Simulation summary

Zn substituting for Hf near the a-HfO₂/a-InGa₃Zn₂O₈ interface (d = 5.6 Å from interface 2 into a-HfO₂, local coordination 7 × O) was studied in HSE06 (remark: one site in one model; a metastable level; the glass itself may hold the carrier; includes a wider rearrangement of the stack; involves a charge at which the stack's own anions bond to each other; not converged with the cell's size; this method missed its lab check; includes rebonding), where its mass-weighted atomic displacement on charge capture or emission, ΔQ (+1/0) equals 19.1 amu^½ Å. Within optB88-vdW//rev-vdW-DF2, cleavage of SiH₃CH₃* into SiH₂CH₃* + H* on a tetragonal MoSi₂(112) slab terminated by Si and pre-covered by 6.5 CH₃ per nm² (periodic surface cell of 1.24 square nanometres) (remark: the same calculation in rev-vdW-DF2 missed its lab check on clean surfaces' barriers; the layer has a lower arrangement that the search missed; the barrier may be far too high, as the path may not begin at the reactant's lowest pose; the surface itself rearranges; counts from the reactant's rearranged layer; the top may be too high, as its layer is in a higher form than the reactant's; may include a further rebuilding of the surface; the barrier may be far too high, as the top wasn't joined to the reactant; no saddle, as the path falls straight to the products) is found to have an E_max of the proposed path vs. gas-phase reactant of 0.42 eV. Within RPBE//rev-vdW-DF2, the reaction H2* → 2 H* on Mo(110) precovered with 3.6 PF3 per nm² (1.12 nm² cell) (remark: it may split as it lands) is found to have an activation energy (Ea) relative to the adsorbed reactant state of 0.45 eV. Within r²SCAN+rVV10, a C atom (bonded to H and 3 F) of intact adsorbed CHF3 on bare monoclinic ZrO2(-111) (coverage 0.75 per nm²) is found to have a r(C-H) of 1.10 Å, a smallest bond length d(C–F) of 1.32 Å, a distance from C to its farthest bonded F neighbor of 1.37 Å and a vertical position with respect to the top non-H surface atom prior to adsorption of 1.7 Å. Within r²SCAN, polar orthorhombic (Pca21) Hf0.5Zr0.5O2 with Sr on 6.25% of the cation sites and Nb on 12.5% of the cation sites (stress-free, one quasi-random Hf13Zr13Nb4Sr2O64 cell, uniform polarization reversal through the tetragonal structure) (remark: the same calculation in r2SCAN+rVV10 missed its lab check; probably an upper bound; real films switch at far lower fields) is found to have an intrinsic coercive field from max. dE/dP along the path, forward switching of 8.0 MV/cm and a homogeneous-switching coercive field from the path's steepest slope, backward of 11.0 MV/cm. Vacancy-mediated Sb diffusion in AlTa₂C (P6₃/mmc, #194) (on the Al sublattice, in a pair with one Al vacancy) was studied in RPBE on r²SCAN geometries (remark: the same calculation in r2SCAN missed its lab check; diffusion in real samples may be far faster), where its Ea for diffusion, equilibrium cv, vs. bulk Al equals 2.96 eV. the reaction Ni(Me-amd)* → Ni* + Me-amd* on Ni/Si-terminated NiSi(010) (axes b < a < c) (Me-amd: N,N'-dimethylacetamidinate) was studied in optB88-vdW//rev-vdW-DF2 (remark: the same calculation in rev-vdW-DF2 missed its lab check; the barrier may be too low, as DFT didn't follow the whole path), where its activation energy (Ea) relative to the adsorbed reactant state equals 0.47 eV. The N_O defect in zircon (ZrSiO₄) (charge +3, spin 1, about C1 symmetry, nucleus: Zr with 8 O at 2.02 to 2.71 Å, 3.68 Å from the atom with the most spin) was studied in DD-PBE0 on HSE06 geometries (remark: this charge is never the stable one; a lower, rearranged state exists; the isotropic part lacks core polarization), where its b(⁹¹Zr) (axial hf coupling, A∥ = a + 2b) equals -0.57 MHz. Within rev-vdW-DF2, the band of the Si-O stretch of OH bonded to Hf and Si (one mode per cell) at the reacting site before the step O-HfI3* + H → O-HfI2* + HI (earlier: HfI4 binds at O-H and loses I as HI) on α-cristobalite SiO2(101) with 4.9 single silanols per nm² (1.6 nm² cell) is found to have a mean internuclear distance r of the bonds taking part in the stretch of 1.692 Å. Within PBEsol ΔSCF on r²SCAN+rVV10 geometries, an N atom (bonded to 2 H and N; accepting an H bond from N, donating an H bond to O) of intact adsorbed N2H4 on monoclinic HfO₂(001) after amination, with bridge-bonded NH₂ at 3.8 nm⁻² and bridge-bonded OH at 3.8 nm⁻² (surface coverage 0.95 nm⁻²) (remark: not checked against measurements; the surface is metastable, as it has a lower form) is found to have a BE(N 1s) − BE(N 1s, N bonded to 2 H and N in N₂H₄ gas) of -1.04 eV. A surface Ru atom (bonded to 3 H and 9 Ru, and to In of the adsorbate; 0.1 Å above the adsorbate-free surface's top heavy atom) beside intact adsorbed InCl3 on H/Ru(0001) (1 ML, fcc hollow) (surface coverage 0.99 nm⁻²) was studied in RPBE ΔSCF on r²SCAN+rVV10 geometries (remark: its lab check passed, but had no case like this), where its Ru 3d5/2 binding energy (referenced to the Fermi level, calibrated to one measured line) equals 279.77 eV and its ruthenium 3d5/2 core-electron binding energy shift (ΔCEBE) from the same level in the substrate equals -0.23 eV. the F-43m InSb host with sulfur incorporated at 6.25% of the antimony lattice positions (9.0×10²⁰ cm⁻³) (regular array of uncharged dopant atoms, r2SCAN+rVV10-optimized cell of the undoped host, spin-orbit effects omitted) was studied in LAK on r²SCAN geometries (remark: not checked against measurements; the Fermi level is uncertain; the sampled k-points may miss some valleys), where its penetration of the Fermi level into the conduction band equals 1.083 eV. Within rev-vdW-DF2, surface-bound Rh(c-CH₂CHCHCHCHCH) on Rh (100) (remark: this method missed its lab check; a bond is so stretched that an adsorbate may be little more than its pieces) is found to have a formation energy relative to Rh(s), CH₄(g) and H₂(g) of 4.75 eV. Within HSE06-D3(BJ)//r²SCAN+rVV10, the etch step (*Ge)(*GeH)2Ge(NH2) + HCl(g) → (*Ge)(*GeH)GeCl(NH2) + *GeH2 (HCl breaking the Ge-Ge chain bond) on Ge(110) surface with each topmost Ge atom bonded to one H atom (lateral cell size: 1.36 nm²) (remark: not checked against measurements; a proton is already shared or passed in the adsorbed state) is found to have an E_ads of the reactant (negative if bound) of -0.67 eV. Within ωB97M-V/SMD//B3LYP-D4, the aqueous cleavage of the Ge-Ge bond of GeH-Ge at a corner of a ten-atom cage cut from germanium and capped with H, as on a (111) face (a cluster model of germanium) by OH⁻ (3 further explicit waters, etchant at 1 mol/L, direct path with no adduct) (remark: this method missed its lab check; no saddle was found, so a constrained structure stands in for it) is found to have a TS1 Gibbs energy minus the sum of the isolated reactant Gibbs energies (Ge-O formation, Ge-Ge scission, T = 25 °C) of 85.2 kJ/mol. Within HSE06 on r²SCAN+rVV10 geometries, La,H-codoped polar orthorhombic ZrO₂ (Pca2₁) with La on 6.25% of cation sites and H on 3.12% of anion sites (stress-free boundary conditions, one quasirandom Zr₃₀La₂O₆₂H₂ simulation cell, whole-cell polarization switching that swaps polar and spacer layers) is found to have a theoretical band gap (at the transition state) of 5.42 eV. Ir(CCHCHCHCH)(C₂H₄)₂ (with cyclic CCHCHCHCH) adsorbed on the Ir(100) slab was studied in r²SCAN+rVV10//rev-vdW-DF2 (remark: the same calculation in rev-vdW-DF2 missed its lab check; an adsorbate's ring lies on the surface, and has nearly left its metal), where its formation energy relative to Ir(s), CH₄(g) and H₂(g) equals 6.91 eV. An In atom (bonded to 4 O; 3.09 Å from the defect) at interstitial H (charge -1; as a hydroxyl; nearest metals Zn at 2.4 Å, Zn at 2.5 Å, Zn at 2.5 Å, Zn at 2.6 Å and In at 3.0 Å) in amorphous indium-zinc oxide (2:1 In:Zn) was studied in r²SCAN (remark: such values missed their lab check, which had only other elements; a learned potential made the glass; it may ionize in a larger cell; metals trap two of the electrons, and in HSE06 such forms are almost never as stable as charge +1), where its ¹¹⁵In NQCC (C_Q) equals -256 MHz and its EFG tensor asymmetry equals 0.72. Va_In-Zn_In in c-In₂O₃ (first In site 6-coordinate by O, mean 2.18 Å, second In site 6-coordinate by O, mean 2.19 Å, spin-only moments 0 μB (charge -2) and 1 μB (charge -3), charge -2 in a higher-lying local minimum) was studied in HSE06 (remark: one charge is never the lowest (negative U); a lower electronic state was found; the pair isn't bound at some charges; one vibration describes it poorly; the host also self-traps holes; from an extrapolated curve; such barriers missed their lab check, and real ones can be far lower), where its Marcus activation energy for hole capture by the defect in charge state -3 equals 0.06 eV. the reaction CH3OH* → CH2OH* + H* on Sc/Si-terminated ScSi(010) (axes c < a < b) was studied in harmonic transition-state theory on r²SCAN+rVV10//rev-vdW-DF2 (remark: the same calculation in rev-vdW-DF2 missed its lab check on barriers), where its 200 °C forward rate constant, log10(k/s⁻¹) equals 0.9, its 300 °C forward rate constant, log10(k/s⁻¹) equals 2.8, its 400 °C forward rate constant, log10(k/s⁻¹) equals 4.2, its log10 kb (s⁻¹ per site, unit coverages) at 300 °C equals 1.3 and its log10 of the reactive sticking probability at 300 °C equals -4.6. Within r²SCAN, self-trapped holes (a peroxide at charge +2) in amorphous In-Zn oxide (In:Zn = 5:1) (mean over sites at the top of the valence band) (remark: a learned potential made the glass; not checked against measurements, and a related check on crystals missed) is found to have a (0/2+) level's depth below the conduction band minimum of 0.83 eV and a (0/2+) level relative to the valence band maximum of 0.08 eV. a substrate-free film of 6 cation layers cut parallel to (0001) from a wurtzite-type ZnO crystal (P63mc) (2×2 slab, Cl⁻ on the positive side and H⁺ on the negative side, each at a coverage of 3 per 36 Å²) was studied in PBEsol on r²SCAN+rVV10 geometries (remark: not checked against measurements; unsure, as the film's gap is nearly or fully closed in r2SCAN+rVV10; sensitive to the arrangement of H), where its electron potential energy in vacuum outside the positive polar surface minus that outside the negative one equals 5.54 eV. Be on C's site in C (Fd-3m) (charge 0, spin 1, about Cs symmetry, nucleus: C with 4 C at 1.53 to 1.55 Å, 2.41 Å from the atom with the most spin, mean of 6 alike) was studied in r²SCAN on HSE06 geometries, where its net spin within the atom's Voronoi cell equals 0.038 electrons. Within LAK on r²SCAN geometries, Si₃Ge in the P-4m2 structure with 0.521% substitution of Si by Al (1.9×10²⁰ cm⁻³) (ordered alloy, neutral dopant supercell, mm2 site bonded to 2 Si and 2 Ge, cell not relaxed after doping (undoped r2SCAN lattice), no spin-orbit) (remark: the same calculation in HSE06 missed its lab check; another form is close in energy, and other methods may prefer it) is found to have an optical effective mass of the undoped host at the same hole concentration in the rigid-band approximation of 0.328 m0 and an unscreened plasma energy of the undoped host in the rigid-band approximation at the same hole concentration of 0.890 eV.